## ZnAl2S4 (Fd-3m)
DFT-HSE06 results
calculated smallest direct band-gap energy Eg,dir: 3.46 eV

## monoclinic MgCa₂S₃ (P2/m, no. 10)
DFT-HSE06 results
calculated smallest direct band-gap energy Eg,dir: 3.79 eV

## orthorhombic GaNaI₂ (Cmcm, no. 63)
DFT-HSE06 results
calculated smallest direct band-gap energy Eg,dir: 2.34 eV

## triclinic Ag₂SiSe₃ (P1, no. 1)
DFT-HSE06 results
calculated smallest direct band-gap energy Eg,dir: 2.33 eV

## monoclinic NpLi₅O₆ (C2/m, no. 12)
DFT-HSE06 results
calculated smallest direct band-gap energy Eg,dir: 2.96 eV

## cubic cesium strontium bromide
DFT-HSE06 results
calculated smallest direct band-gap energy Eg,dir: 5.61 eV

## monoclinic ZnP₂H₂ (C2, no. 5)
DFT-HSE06 results
calculated smallest direct band-gap energy Eg,dir: 2.74 eV

## cubic AlNaK₂H₆ (Fm3̄m, no. 225)
DFT-r2SCAN results
calculated smallest direct band-gap energy Eg,dir: 3.47 eV

## trigonal scandium oxide (P3̄m1, no. 164)
DFT-HSE06 results
calculated smallest direct band-gap energy Eg,dir: 5.64 eV
expt.: Sc2O3 (Ia-3): band gap = 5.7 eV

## CsAcMo2O8 (I4/m)
DFT-HSE06 results
calculated smallest direct band-gap energy Eg,dir: 5.54 eV

## hexagonal NbNaTe₂ (P6₃/mmc, no. 194)
DFT-HSE06 results
calculated smallest direct band-gap energy Eg,dir: 1.18 eV

## monoclinic TiCrO₅ (C2/c, no. 15)
DFT-HSE06 results
calculated smallest direct band-gap energy Eg,dir: 2.93 eV